1. VSi2 (vanadium disilicide) [P6_222, hexagonal], N_i migration: r2SCAN+rVV10 on rescaled r2SCAN geometries (remark: not checked against measurements; by separate channels that join only at a higher energy) activation energy for migration in the (001) plane neglecting zero-point energy 0.79 eV, ZPE-corrected (001) in-plane migration barrier (ZPE from r2SCAN) 0.75 eV
2. Ta2N (ditantalum nitride) [P-31m, trigonal], B_i migration, at rest B takes a site of N and pushes that atom out: PBEsol on rescaled r2SCAN geometries (remark: not checked against measurements; the lowest interstitial has a host atom off its site, which may take a high barrier to reach; in the undisturbed crystal it would dissolve less, bind to vacancies more strongly and perhaps move faster; reaching this path from the most stable site may cost more) activation energy for migration in the (001) plane neglecting zero-point energy 2.96 eV, ZPE-corrected (001) in-plane migration barrier (ZPE from r2SCAN) 2.92 eV